Task: estimate the DFT-LDA result for CdI2-type SiS₂ (space group P3̄m1).
Answer: E − E(I4̄2d) 1.68 meV per atom

Task: estimate the MS1 result for cubic SiSe₂ (space group Pa3̄) (remark: doubtful: it includes the strain energy of another functional's geometry).
Answer: E − E(I4̄2d) 546.5 meV per atom

Q: What does r2SCAN+D3(BJ) give for CuAu-ordered CuAlSe₂?
A: The E − E(I4̄2d) is 100.8 meV per atom.

Task: estimate the LDA (VWN) result for tetragonal AgAlSe₂ (space group P4̄m2) (remark: doubtful: it includes the strain energy of another functional's geometry).
Answer: E − E(I4̄2d) 33.14 meV per atom

Q: What does PET-MAD-S 1.6 (machine-learned potential) give for CuAu-ordered CuInTe₂ (space group P4̄m2)?
A: The E − E(I4̄2d) is 1.42 meV per atom.

Q: What does vdW-DF2 give for tetragonal ordered HgS₀.₅Se₀.₅ (space group P4̄m2)?
A: The E − E(I4̄2d) is 1.79 meV per atom.

Q: What does r2SCAN meta-GGA give for tetragonal ZnSnAs₂ (space group P4̄m2)?
A: The E − E(I4̄2d) is 4.68 meV per atom.

Q: What does DFT (PBEsol) give for trigonal AgAlS₂ (space group P3m1)?
A: The E − E(I4̄2d) is 26.94 meV per atom.